DFT results

PBEsol on r2SCAN+rVV10 geometries predicts that perovskite BaTiO3 with 1 Sc and 1 Nb both substituting for Ti per 8 formula units (minimum-energy configuration among those sampled, fully optimized, Cm symmetry, a ≤ b ≤ c in pseudocubic notation) (remark: this method missed its lab check) has a clamped-ion permittivity ε_∞,a of 5.79, a high-frequency relative permittivity ε_∞ in the b direction of 5.79 and a high-frequency relative permittivity parallel to the c axis of 5.54.
DFT (PBEsol) predicts that rock-salt CaO with 1 Zn for Ca in 16 formula units (stress-free, space group Im-3m, pseudocubic axes a ≤ b ≤ c) (remark: the same calculation in PBEsol on the r2SCAN+rVV10 structure missed its lab check; functionals give different space groups) has a clamped-ion permittivity ε_∞,a of 3.96, a high-frequency relative permittivity ε_∞ in the b direction of 3.96 and a high-frequency relative permittivity parallel to the c axis of 3.96.
PBEsol on r2SCAN+rVV10 geometries predicts that perovskite BaTiO3:Nd,Al (4 Nd_Ba + 4 Al_Ti per 8 f.u.) (single SQS, fully relaxed, space group Cc, pseudocubic a ≤ b ≤ c) (remark: this method missed its lab check) has a clamped-ion permittivity ε_∞,a of 5.53, a high-frequency relative permittivity ε_∞ in the b direction of 5.53 and a high-frequency relative permittivity parallel to the c axis of 5.47.
DFT (PBEsol) gives the 8-formula-unit BaZrO3 perovskite supercell with 6 Sn substituted for Zr (1 SQS cell, unstressed, sp. gr. P4/mmm, a_pc ≤ b_pc ≤ c_pc) (remark: the same calculation in PBEsol on the r2SCAN+rVV10 structure missed its lab check; its symmetry isn't settled) a clamped-ion permittivity ε_∞,a of 4.78, a high-frequency relative permittivity ε_∞ in the b direction of 4.78 and a high-frequency relative permittivity parallel to the c axis of 4.75.
DFT-LDA gives a cell of 16 CaO formula units in the NaCl structure with 4 Sr substituting for Ca (one quasi-random cell, stress-free, space group Fmm2, pseudocubic axes a ≤ b ≤ c) (remark: the same calculation in PBEsol on the r2SCAN+rVV10 structure missed its lab check) a clamped-ion permittivity ε_∞,a of 3.89, a high-frequency relative permittivity ε_∞ in the b direction of 3.89 and a high-frequency relative permittivity parallel to the c axis of 3.89.
DFT-LDA predicts that CaTiO3 perovskite (2 Gd_Ca + 1 Ca vacancy per 8 f.u.) (lowest in energy of the configurations tested, no applied stress, space group Pm, referred to pseudocubic axes a ≤ b ≤ c) (remark: the same calculation in PBEsol on the r2SCAN+rVV10 structure missed its lab check) has a clamped-ion permittivity ε_∞,a of 6.22, a high-frequency relative permittivity ε_∞ in the b direction of 6.08 and a high-frequency relative permittivity parallel to the c axis of 6.20.
DFT (PBEsol) gives a 16-formula-unit rock-salt MgO cell with 2 Al on the Mg sublattice and 1 empty Mg site (lowest-energy configuration found, zero stress, space group I4/mmm, pseudocubic axes with a ≤ b ≤ c) (remark: the same calculation in PBEsol on the r2SCAN+rVV10 structure missed its lab check) a clamped-ion permittivity ε_∞,a of 3.16, a high-frequency relative permittivity ε_∞ in the b direction of 3.14 and a high-frequency relative permittivity parallel to the c axis of 3.14.
DFT (PBEsol) gives Ruddlesden-Popper Sr4Ti3O10 with 2 Ti replaced by Zr per 2 formula units (lowest-energy configuration located, stress-free cell, space-group symmetry P21/c, ideal RP axes chosen with a ≤ b) (remark: the same calculation in PBEsol on the r2SCAN+rVV10 structure missed its lab check; the Ruddlesden-Popper cell can't hold tilts that may lower it) a clamped-ion permittivity ε_∞,a of 5.13, a high-frequency relative permittivity ε_∞ in the b direction of 5.13 and a high-frequency relative permittivity parallel to the c axis of 5.07.